Formula  Symmetry  Case  Method  Result
As1 Se2  C2/m  nanosheet, 5 layers thick  r²SCAN+D3(BJ)  mean electron mass 0.21 m_e
AgCdInSe3  Cm  (010) surface, 6.4 Å film  DFT (r2SCAN)  electron affinity 4.22 eV